Computed values

At the DFT-r2SCAN level, Br hopping between interstitial positions in NiSi (nickel monosilicide) (#62) (kick-out ground state (Br substituting for Si, the Si ejected), highest-energy transition state for diffusion along [010], 3 Ni and 3 Si neighbours of Br, both Ni and Si atoms pushed off their sites) (remark: rough, from a coarse k-mesh) shows an Ω_rel of 29.0 Å^3. At the LAK on r²SCAN geometries level, InGaZnO4 (R3m) doped with tantalum to 4.9×10²⁰ atoms/cm³ (4% of the indium sites) (non-SOC calculation, crystal with distinct Ga and Zn layers, ordered array of charge-neutral dopants, undoped lattice constants from r2SCAN) (remark: not checked against measurements) shows an EF − E_CBM of the pure host at equal electron concentration with a homogeneous compensating background charge of 1.109 eV. According to r²SCAN+rVV10, one NO molecule in low-density SiO2 glass (remark: not checked against measurements; the glass is a bond-switching model; the search can miss sites where the gas takes an electron or reacts; in some cells what the saddle joins is unconfirmed, or the top is approximate, as no saddle converged) has a median percolation barrier for permeation through 5 glass cells, each measured from the free gas of -0.18 eV, an activation energy for permeation with ZPE correction (peak of the most favourable route through the glass, measured from the free gas, median across 5 cells) of -0.17 eV, a 5-cell median of the bottleneck energy on the easiest diffusion path through the glass, relative to the most stable site of 0.14 eV and a ZPVE-corrected diffusion energy barrier (top of the easiest percolation path through the glass, lowest-energy site taken as zero, median over 5 cells) of 0.15 eV. According to HSE06 ΔSCF on r²SCAN+rVV10 geometries, a C atom (in a molecule with no bond to the surface; bonded to O and Ru; one of 3 alike) of intact adsorbed tricarbonyl(1,3-cyclohexadiene)ruthenium on amorphous Al2O3 with 7.2 OH per nm² (coverage 0.90 per nm²) (remark: its lab check passed, but had no case like this; one small patch, and a learned potential made the glass; the surface is metastable, as it has a lower form) has an EB(C 1s) (adsorbate-free surface E_vac = 0, calibrated to one experimental line) of 293.25 eV. At the optB88-vdW//rev-vdW-DF2 level, Mo(HBr)(NH)Br3* → Mo(NH)Br3* + HBr* on the Mo/N-terminated β-Mo2N(001) surface (remark: this method puts whole depositions too far uphill; the program warned about an electronic state) shows a ΔE_rxn (species adsorbed separately) of -0.12 eV. According to DFT-HSE06, a C vacancy complexed with a Ga-for-Si substitution in 4H-silicon carbide (4H polytype, charge 0, spin 1/2, on the hexagonal site of Si and the quasi-cubic site of C, about Cs symmetry, nucleus: Ga with 3 C at 1.98 to 2.00 Å, part of the defect, 3.11 Å from the atom with the most spin) (remark: rough, as it's sensitive to the k-mesh; the isotropic part lacks core polarization) has an A_iso(⁶⁹Ga) of -55.3 MHz and an axial hyperfine coupling constant b of ⁶⁹Ga (with A∥ = a + 2b) of -3.36 MHz. At the DFT-HSE06 level, interstitial-type Cl defect near the boundary of non-crystalline SiO2 on non-crystalline InGaZnO4 (host a-InGaZnO4, depth from interface 2: 0.1 Å, bonded neighbors: 1 O at q = +1, 1 In and 1 Si at q = -1) (remark: one site in one model) shows a net spin polarization N↑ − N↓ in charge state -1 of 0.00 μB, a d_min of the Cl atom (bond to Si, q = -1) of 2.469 angstrom and an intrinsic atomic orbital (IAO) partial charge of Cl in charge state -1 of -0.32 e. According to transition-state theory on RPBE with r²SCAN+rVV10's prefactor, W/Ag(111) (single adatom, 3% biaxial tensile strain) (remark: not checked against measurements; only a scale, as the barrier is under 3 kT) has a site-to-site jump frequency per path along the easiest direction at 25 °C of 5.5e+11 s⁻¹, a site-to-site jump frequency per path along the easiest direction at 100 °C of 6.3e+11 s⁻¹, a site-to-site jump frequency per path along the easiest direction at 250 °C of 7.4e+11 s⁻¹ and a site-to-site jump frequency per path along the easiest direction at 400 °C of 8.1e+11 s⁻¹. According to RPBE//rev-vdW-DF2, the loss of one H atom from adsorbed Rh(CH2CHCH2)3 to the Rh(111) surface, leaving Rh(CH2CHCH2)2(CH2CHCH)* and H*, at a CH2CHCH2 precoverage of 1.9 per nm² (surface cell area 1.57 nm²) (remark: the barrier may be far too high, as the path may not begin at the reactant's lowest pose; the clean surface was searched harder than the layer) has a transition-state energy relative to that on the clean surface, both referenced to the gas phase of 0.37 eV. According to rev-vdW-DF2, the reaction CO2* → CO* + O* on Si-terminated ZrSi2(021) (axes c < a < b) has a stretched C-O bond length in the TS geometry (bond breaking) of 1.77 angstrom, a modulus of the imaginary harmonic frequency of the transition structure on a rigid slab of 313 cm^-1, a net Bader charge of the adsorbate at the transition state of -1.97 e and a zero-point energy correction to the forward activation energy of -0.06 eV. At the r²SCAN ΔSCF level, an O atom (neighbours Zn at 1.95 Å (which has 5 O), In at 2.08 Å (5 O), In at 2.10 Å (5 O); 2.4 Å from the defect) at interstitial H (charge -1; as H on metal; nearest metals In at 1.9 Å, In at 2.5 Å, In at 2.5 Å, Zn at 2.5 Å and Ga at 2.7 Å) in amorphous multicomponent oxide with In, Ga and Zn cations in a mole ratio of 2:1:3 (remark: not checked against measurements; a learned potential made the glass; usually not the lowest form at this charge; without the cell's charged background, about 0.2 eV higher per unit of positive charge) shows an oxygen 1s core-level binding energy minus its mean value in the film without defects of -0.70 eV. According to HSE06 on r²SCAN geometries, a Ga atom (bonded to 5 O; to 4 O without the defect; 3.84 Å from the defect) at an O vacancy (charge +2; the missing O was bonded to 3 Ga; nearest metals Ga at 1.8 Å, Ga at 1.9 Å, Ga at 2.6 Å, Ga at 3.2 Å and Ga at 3.3 Å) in non-crystalline Ga-Zn oxide of metal composition Ga:Zn = 5:1 (remark: such values missed their lab check; a learned potential made the glass; includes a lasting rearrangement of the glass) has a ⁷¹Ga C_Q of 29.0 MHz. According to PBEsol on HSE06 geometries, Bi on Si's site next to interstitial Si in diamond cubic Si (Fd-3m) (charge 0, spin 1/2, about Cs symmetry, nucleus: Si with 4 Si at 2.29 to 2.36 Å, 3.69 Å from the atom with the most spin, mean of 2 alike) (remark: the isotropic part lacks core polarization) has a Fermi-contact hyperfine coupling a for silicon-29 of -33.6 MHz and an A_dip(²⁹Si) (A∥ = A_iso + 2A_dip) of -1.46 MHz. At the r²SCAN+rVV10 level, SiMe3Cl adsorbed on β-Si3N4(10-10) with 4.5 NH2 and 4.5 NH per nm² (coverage 0.76 per nm², intact) shows a minimum non-bonding H···H separation, adsorbate to surface of 2.06 angstrom and a largest Δr(Si–Cl) upon adsorption of 0.015 angstrom. According to r²SCAN+rVV10, cluster of 3 Zn atoms on Ta(110) (lowest total energy among the structures sampled, no cluster-surface reaction) (remark: this method missed its lab check) has a binding energy per atom relative to isolated adatoms (positive = bound) of 0.07 eV, a detachment energy of one atom to an isolated adatom of 0.15 eV, an E_form per atom (vs. bulk metal) of -0.36 eV and a per-atom atomization energy of the supported cluster, to free atoms and the bare surface of 2.05 eV. At the PBE0-D3(BJ)//ωB97X-D3(BJ) level, gaseous Co(MeCp)(C4H6) (name: (butadiene)(methylcyclopentadienyl)cobalt) (remark: not checked against measurements; the double hybrid and the other functionals disagree; a ground state's spin is unsure) shows an electron affinity (adiabatic, anion rearranged) of 0.19 eV.